## (02-21) RbGeH₃ surface (space group R3m, #160)
r2SCAN+rVV10 results
surface energy σ: 0.16 J/m^2

## Re₈CuAl₅ (space group P4mm, #99)
DFT (r2SCAN) results
calculated density: 14.24 g/cm³
energy relative to the most stable decomposition products: 51 meV/atom
cohesive energy (E_coh): 6.13 eV atom⁻¹
total DOS at the Fermi energy: 0.35 per eV per atom

## RbAu (space group Fm-3m), (100) surface
DFT (r2SCAN) results
IP: 5.10 eV

## Ti₄Fe₃Co (space group Im-3m, #229)
DFT (r2SCAN) results
V/N: 13.1 A^3/atom

## MnPtGe (space group F-43m, #216)
DFT (r2SCAN) results
calculated density: 10.23 g/cm³
energy relative to the most stable decomposition products: 30 meV/atom
cohesive energy (E_coh): 4.74 eV atom⁻¹
total DOS at the Fermi energy: 0.52 per eV per atom

## β-brass (CuZn)
DFT (r2SCAN) results
rigidity modulus: 40 GPa
elastic modulus: 110 GPa
experiment: shear modulus = 36.9 GPa (298 K, Hill average of single-crystal elastic constants, ultrasonic); CuZn (bcc): Young's modulus = 98.067 GPa (polycrystal)

## BaSrHgSn (space group P4/nmm, #129), temperature: 300, bands: hse06, carriers: holes, doping: 19
AMSET without the carriers' screening of phonons (r2SCAN's bands fitted to HSE06's, with spin-orbit coupling) results
fraction of hole scattering due to polar phonons in the pure crystal at 300 K: 91 %
inverse hole lifetime due to polar phonons in the impurity-free crystal at 300 K: 10.4 per ps
AMSET-predicted Seebeck coefficient α at n_h = 10¹⁹ cm⁻³ and T = 300 K: 272 μV K⁻¹

## (1 1 0) LiUCo₂B₈ surface (space group Pmc2₁, #26)
DFT (r2SCAN) results
surface energy σ: 2.17 J/m^2

## AuAlSnTe4 (space group I-4), temperature: 300
derived from AMSET without the carriers' screening of phonons (r2SCAN's bands fitted to HSE06's, with spin-orbit coupling), and from the phonons' Boltzmann equation (r2SCAN+rVV10) results
dimensionless figure of merit at 600 K, optimized over hole concentration, with the phonon thermal conductivity scaled from 300 K: 0.77

## AgSbTe₂ (space group Fd-3m, #227)
DFT (r2SCAN) results
rigidity modulus: 20 GPa
elastic modulus: 54 GPa

## CsLaCuTe₃ (space group Cmcm, #63)
r2SCAN, for the best-conducting or the mean polarisation results
lowest plasmon energy (best-conducting or mean polarization): 1.30 eV

## Hf₃Bi (space group I-4, #82)
DFT (r2SCAN) results
V/N: 23.1 A^3/atom

## SrCd₂Sb₂ (space group P-3m1, #164), temperature: 600, bands: hse06, carriers: holes, doping: 19
phonons at Γ and the response to a field (r2SCAN+rVV10) results
static relative permittivity supplied to AMSET: 20.4
effective polar-mode energy E_po: 20 meV

## CsCd₂InTe₄ (space group P3₁21, #152)
hybrid DFT (HSE06) results
calculated energy gap: 1.32 eV

## Ca₂YTe₃ (space group P4/nmm, #129)
r2SCAN+rVV10 results
V/N: 30.7 A^3/atom

## (2 1 1) Dy₂IrAg surface (space group Fm-3m, #225)
DFT (r2SCAN) results
surface energy σ: 1.28 J/m^2